Within r2SCAN meta-GGA, Pd$_2$PtSn$_3$ (space group #193) is found to have a density of 10.48 g/cm³, an energy above competing phases of 7 meV/atom, a cohesive energy of 4.47 eV/atom and a states at Fermi level of 0.36 per eV per atom.
LaInS$_3$ (space group #62) was studied in r2SCAN meta-GGA, where its density equals 5.23 g/cm³, its energy above competing phases equals 20 meV/atom and its cohesive energy equals 4.67 eV/atom. In the lab, LaInS3 (orthorhombic, Pbam) shows a density of 4.65 g/cm³ (directly measured density).
GaAs containing 10^15.8 Zn atoms/cm³, grown at 875 °C and anion richness 0.5 (0 = anion-poor, 1 = anion-rich) was studied in r2SCAN (remark: in holes, at the solubility limit), where its log10 of the doping limit per cm³ equals 20.65.
Within r2SCAN+D4, Cd3(OH)6·2H2O (space group P-1) is found to have a net magnetic moment of 0.00 μB per atom.
Within r2SCAN meta-GGA, Rb$_2$Zn$_3$O$_4$ (space group #15) is found to have a formation energy of -1.56 eV per atom.
Within r2SCAN+rVV10, the (001) face of Nb$_3$Sn$_8$ (space group #15) is found to have a surface energy of 1.17 J/m².
BaAgGe (space group #194) was studied in DFT (PBE), where its net magnetic moment equals 0.00 μB per atom.
Within r2SCAN meta-GGA, a neutral O vacancy in ErBiGeO5 (space group Pbca) (remark: 4f moments left out) is found to have a change of the net moment by a vacancy of 0.00 μB.